First-principles data

Within PET-MAD-S 1.6 (machine-learned potential), trigonal CdPbSSe (No. 156) is found to have an elastic constant C11 of 46.83 GPa, an elastic constant C12 of 31.88 GPa, an elastic constant C13 of 33.16 GPa, an elastic constant C33 of 56.55 GPa and an elastic constant C44 of -43.60 GPa.
hexagonal AgSc2SiN4 (No. 187) was studied in PET-MAD-S 1.6 (machine-learned potential), where its elastic constant C11 equals 152.9 GPa, its elastic constant C12 equals 190.6 GPa, its elastic constant C13 equals 93.53 GPa, its elastic constant C33 equals 297.6 GPa and its elastic constant C44 equals 72.16 GPa.
Within PET-OMat-S (machine-learned potential), cubic NiMoRuCu (No. 216) is found to have an elastic constant C11 of 178.4 GPa, an elastic constant C12 of 244.5 GPa and an elastic constant C44 of 95.01 GPa.
Measurements on Ni (Fm-3m) find a C11 of 250 GPa (single crystal, 298 K, demagnetised). Ni (Fm-3m) was studied in GGA-PBEsol (remark: doubtful), where its elastic constant C11 equals 323.4 GPa.
Within MACE-MPA-0 (machine-learned potential), hexagonal SnHgCaSe3 (No. 174) is found to have an elastic constant C11 of 13.43 GPa, an elastic constant C12 of 25.38 GPa, an elastic constant C13 of 4.75 GPa, an elastic constant C33 of 25.20 GPa and an elastic constant C44 of 3.97 GPa.
In experiments on Fe (Im-3m), the C11 is 237 GPa (α, single crystal), the C12 is 140 GPa (α, 298 K) and the C44 is 116 GPa (α (ferrite), single crystal). Within GGA-PBEsol, cubic Fe (No. 229) (body-centred cubic before optimization) is found to have an elastic constant C11 of 324.3 GPa, an elastic constant C12 of 178.6 GPa and an elastic constant C44 of 124.4 GPa.
rhombohedral AlBiAsSb (No. 160) was studied in MACE-MPA-0 (machine-learned potential), where its elastic constant C11 equals 25.96 GPa, its elastic constant C12 equals 42.47 GPa, its elastic constant C13 equals 20.60 GPa, its elastic constant C33 equals 34.41 GPa and its elastic constant C44 equals -30.68 GPa.
Within RPBE, beta-Ti (remark: doubtful: the cell is unstable against strain in DFT) is found to have an elastic constant C11 of 86.54 GPa, an elastic constant C12 of 111.6 GPa and an elastic constant C44 of 44.01 GPa.
Within MACE-MPA-0 (machine-learned potential), CoNiSn2 (Pmm2) (remark: doubtful: it relaxed to a cell whose proportions differ from the given one's by over 8%) is found to have an elastic constant C11 of 124.6 GPa, an elastic constant C12 of 113.2 GPa, an elastic constant C13 of 72.13 GPa, an elastic constant C33 of 251.3 GPa and an elastic constant C44 of -9.26 GPa.
Cs2Zn3N2Se (P6/mmm) was studied in SevenNet-l3i5 (machine-learned potential), where its elastic constant C11 equals 82.68 GPa, its elastic constant C12 equals 84.64 GPa, its elastic constant C13 equals -3.35 GPa, its elastic constant C33 equals 24.31 GPa and its elastic constant C44 equals -8.12 GPa.
Mg2TlGa (F-43m) was studied in PET-OMat-S (machine-learned potential), where its elastic constant C11 equals 36.51 GPa, its elastic constant C12 equals 43.74 GPa and its elastic constant C44 equals 10.02 GPa.
Within GGA-PBEsol, tetragonal NaLiO2 (No. 123) (remark: doubtful: the cell is unstable against strain in DFT) is found to have an elastic constant C11 of 63.47 GPa, an elastic constant C12 of 90.90 GPa, an elastic constant C13 of 22.48 GPa, an elastic constant C33 of 132.9 GPa and an elastic constant C44 of -17.70 GPa.
rhombohedral BiHg2Br (No. 166) was studied in MACE-MPA-0 (machine-learned potential), where its elastic constant C11 equals 29.87 GPa, its elastic constant C12 equals 34.90 GPa, its elastic constant C13 equals 32.82 GPa, its elastic constant C33 equals 43.79 GPa and its elastic constant C44 equals -0.16 GPa.
Within GGA-PBEsol, beta-RuTa (remark: doubtful: the cell is unstable against strain in DFT) is found to have an elastic constant C11 of 141.8 GPa, an elastic constant C12 of 340.8 GPa and an elastic constant C44 of 91.40 GPa.
Within GGA-PBEsol, cubic Ru (No. 229) (remark: doubtful: the cell is unstable against strain in DFT) is found to have an elastic constant C11 of 58.62 GPa, an elastic constant C12 of 437.5 GPa and an elastic constant C44 of 193.4 GPa.
hexagonal Pt4GeSi (No. 187) was studied in PET-OMat-S (machine-learned potential), where its elastic constant C11 equals 218.8 GPa, its elastic constant C12 equals 305.1 GPa, its elastic constant C13 equals 146.8 GPa, its elastic constant C33 equals 163.8 GPa and its elastic constant C44 equals 49.01 GPa.